Computed values

quartz (silica) (space group P3₂21), P_O, net spin 1 μB at charge +4 and 0 μB at charge +3, in a metastable form at charge +3; HSE06 (remark: it has rearranged away from the named sites; one charge is never the lowest (negative U); a lower electronic state was found; an unsure charge correction; such energies were too low in their lab check); vertical luminescence energy for conduction-band electron capture, initial defect charge +4: 3.45 eV; optical ionization energy (vertical) for electron detrapping from charge +3: 5.75 eV; vertical emission energy for radiative capture of a hole by the defect in charge state +3: 2.07 eV; vertical photoionisation energy for hole release from charge state +4: 4.37 eV
gas-phase reaction cyclo[CH(SiH3)CHCHCHCH] → cyclo[C(SiH3)CHCHCHCH] + H; PBE0-D3(BJ) (remark: not checked against measurements); 298 K enthalpy of reaction: 339.4 kJ mol⁻¹; ΔS_reaction (T = 298 K, P = 1 bar): 129 J/(mol K)
a shorted capacitor of tetragonal (P42/nmc) ZrO2 (100) between Mo(110) electrodes, 8 cation planes thick, clamped to the polar phase's lattice, pseudocubic indices, fourfold axis in the plane along the polar phase's long axis, bcc Mo strained to fit the film, abrupt single-domain model; RPBE on r²SCAN+rVV10 geometries (remark: not checked against measurements); magnitude of the out-of-plane electric field in the film: 0.0 MV/cm
bare (0001) face of alpha-phase Al₂O₃, etch step *AlF + HF(g) → *AlF-F + H (on 1 O) (HF splitting its H-F bond; once the site has reacted with 1 HF), 1.37 nm² cell; r²SCAN+rVV10 (remark: not checked against measurements; a barrierless path may exist); barrier height measured from the adsorbed state: 0.53 eV; energy of the transition state relative to the isolated reactants: -0.21 eV; activation energy of the reverse reaction: 0.24 eV
Rh(cyclo[CH2CHCHCHCHCH])(EtCp) adsorbed on Rh(111); rev-vdW-DF2 (remark: this method missed its lab check); formation energy w.r.t. Rh(s) + CH₄(g) + H₂(g): 10.48 eV
initially clean monoclinic ZrO₂(1̄11) with 5.3 O per nm² each replaced by 2 Br, reaction O(surface) + Br2(g) → 2 Br(surface) + 1/2 O2(g), 1.33 nm² cell; rev-vdW-DF2//r²SCAN+rVV10 (remark: not checked against measurements; a rebuilt layer, which a real surface needn't reach); mean energy of reaction for building up this coverage from zero: 0.70 eV
aluminum- and silicon-doped Pca2_1 Hf₀.₅Zr₀.₅O₂ with the two dopants on 12.5% and 6.25% of the cation sites respectively and 3.12% of the O sites vacant for charge compensation, stress-free, one quasi-random Hf13Zr13Al4Si2O62 cell, single domain, axis 1 the long one and 3 along the polarization as counted from fluorite; LDA (remark: not checked against measurements; uncertain, as one strain is very soft; functionals disagree widely); d33: -1.7 pm/V
amorphous In-Zn-O with In:Zn = 1:5, H atom (of a hydroxyl; nearest O at 0.991 and 1.79 Å; its O has Zn at 2.01 Å (which has 4 O), Zn at 2.08 Å (5 O), In at 2.25 Å (5 O)) at interstitial H (charge +1; as a hydroxyl; nearest metals Zn at 2.4 Å, In at 2.8 Å, Zn at 2.8 Å, Zn at 2.8 Å and In at 2.9 Å); HSE06 on r²SCAN geometries (remark: such values missed their lab check, which had only other elements; a learned potential made the glass; includes a lasting rearrangement of the glass); electric quadrupole coupling constant C_Q of the ²H nucleus: 0.219 MHz; electric-field-gradient (EFG) asymmetry η: 0.02